Computed values

- EuCdZnP2 in P3m1: PW91 magnetic moment 1.40 μB per atom
- Ru<sub>3</sub>Co<sub>2</sub> in P-3m1: DFT-PBEsol magnetic moment 0.46 μB per atom
- GeFe<sub>2</sub>O<sub>4</sub> in Fd-3m, -1.6% uniaxial strain parallel to [111]: DFT-PBE magnetic moment 1.14 μB per atom
- Sr3CrTaO7 in I4mm: DFT-r2SCAN magnetic moment 0.00 μB per atom
- T-phase BFO, +4.5% (001) biaxial strain: rev-vdW-DF2 magnetic moment 0.00 μB per atom; vs measured: BiFeO3 (perovskite): saturation moment per atom = 0.01 μB (in a saturating field, 5 K, weak ferromagnetism of canted antiferromagnet, epitaxial film, SQUID magnetometry)
- manganese nickel nitride in P4/mmm, -0.5% uniaxial strain parallel to [110]: DFT-PBEsol magnetic moment 0.91 μB per atom
- MnP-type FeAs in Pnma: SCAN magnetic moment 0.00 μB per atom
- ReCr<sub>2</sub>O<sub>6</sub> in P4<sub>2</sub>/mnm: PBE+U magnetic moment 0.78 μB per atom
- RhRuZn<sub>2</sub> in Fm-3m: WC magnetic moment 0.21 μB per atom
- MnCuSSe, sheet: DFT-r2SCAN (remark: not the ground state) magnetic moment 1.00 μB per atom
- NbWV2O8 in P2/m, +2% uniaxial strain along [100]: revPBE magnetic moment 0.34 μB per atom
- FeNiB2 in Amm2: TPSS magnetic moment 0.31 μB per atom
- SnVGe<sub>2</sub> in P-4m2, using the SnSiGe<sub>2</sub> cell parameters: DFT (LDA) magnetic moment 0.19 μB per atom
- PbTiN<sub>2</sub> in P-6m2: DFT-r2SCAN magnetic moment 0.30 μB per atom
- hexagonal iron(II) selenide, biaxially strained by +1.5% in the (0001) plane, cell otherwise fixed: DFT-PBE magnetic moment 1.23 μB per atom
- CoPt<sub>2</sub>NiV<sub>4</sub> in Pm: DFT-PBE magnetic moment 0.42 μB per atom
- ReFeAs in P-62m: DFT-PBE magnetic moment 0.10 μB per atom
- Hf2Nb2CrN5 in I4/mmm, +1.2% biaxial strain in the (001) plane: DFT-r2SCAN magnetic moment 0.22 μB per atom
- CdFeCr<sub>4</sub>S<sub>8</sub> in F-43m: DFT-PBEsol (remark: not the ground state) magnetic moment 1.13 μB per atom
- Fe<sub>3</sub>CoNi<sub>2</sub> in C2/m, +2% uniaxial strain parallel to [001]: DFT-PBE magnetic moment 1.76 μB per atom
- FeGeSi in Cmmm: optB86b-vdW magnetic moment 0.32 μB per atom
- AgCuCoSn in F-43m, pressure: 5 GPa: DFT-PBEsol (remark: doubtful) magnetic moment 0.00 μB per atom
- TiPtTe4 in P2/m, at 4 GPa: vdW-DF2 magnetic moment 0.04 μB per atom
- HfCoP in Pnma: DFT-PBE magnetic moment 0.00 μB per atom
- HfCoNiSi2 in I-4m2, +1.2% shear strain between [001] and [110]: DFT-PBEsol magnetic moment 0.09 μB per atom
- CoAuCu in P3m1, pressure: 10 GPa: DFT-PBEsol magnetic moment 0.00 μB per atom
- Fe<sub>2</sub>PtPd in P4/mmm: WC magnetic moment 1.64 μB per atom
- MnVP<sub>2</sub> in P-3m1: DFT (LDA) magnetic moment 0.34 μB per atom
- Ca<sub>2</sub>CrPO<sub>6</sub> in Cmc2<sub>1</sub>: PBE+U magnetic moment 0.00 μB per atom
- DyNbS<sub>4</sub> in I-4m2: revTPSS magnetic moment 0.84 μB per atom
- Fe<sub>3</sub>Pt<sub>2</sub>Ni<sub>3</sub> in Pmmm, +1% (010) biaxial strain: DFT-r2SCAN magnetic moment 1.54 μB per atom
- NaNiAs3O9 in P-6c2: DFT-r2SCAN magnetic moment 0.00 μB per atom